Task: estimate the GGA-PBE result for the (0 0 1) surface of orthorhombic Sc2InN3 [Immm, #71] (19.2 Å thick layer).
Answer: electron affinity 3.2 eV

When CuInSe2 (chalcopyrite, I-42d) is measured, the electron affinity is 4.58 eV (300 K).
Task: estimate the HSE result for the (1 1 0) surface of chalcopyrite CuInSe2 (6.1 Å thick layer).
Answer: electron affinity 4.3 eV

In experiments on Ta2O5 (phase not stated), the electron affinity is 3.3 eV.
Task: estimate the vdW-DF-C09 result for the (0 1 0) surface of orthorhombic Ta2O5 [Pmmn, #59] (19.5 Å thick layer).
Answer: electron affinity 4.6 eV

Task: estimate the r²SCAN result for a 2D form of rhombohedral Bi2Te2Se [R-3m, #166] (layer count 1).
Answer: electron affinity 4.4 eV

Task: estimate the PBE0@PBE result for the (0 1 0) surface of monoclinic ordered In0.5Ga0.5N [Cm, #8] (8.4 Å thick layer).
Answer: electron affinity 4.2 eV

Q: What does GGA-PBE give for a 2D form of monoclinic W2MoS6 [Cm, #8] (layer count 1)?
A: The electron affinity is 4.0 eV.

In experiments on AlAs (zincblende, F-43m), the electron affinity is 3.5 eV (298 K).
Task: estimate the r²SCAN result for the (110) surface of zinc-blende AlAs [F-43m] (12.2 Å film).
Answer: electron affinity 4.3 eV

In experiments on InP (cubic, F-43m), the electron affinity is 4.38 eV.
Task: estimate the PBE+D3 result for the (10-10) surface of wurtzite InP [P6_3mc, #186] (7.1 Å thick layer).
Answer: electron affinity 3.8 eV

Q: What does r²SCAN give for the (11-20) surface of NaLaOSe [R3m] (12.0 Å film)?
A: The electron affinity is 2.0 eV.

Task: estimate the GGA-PBE result for the (11-20) surface of Al5P3As2 [R3m] (5.9 Å film).
Answer: electron affinity 5.3 eV

Q: What does GGA-PBEsol give for a 2D form of BiSb3Se6?
A: The electron affinity is 5.0 eV.

Task: estimate the HSE06@PBE result for a 2D form of trigonal ZrSSe [P3m1, #156] (3-layer) (remark: doubtful).
Answer: electron affinity 4.8 eV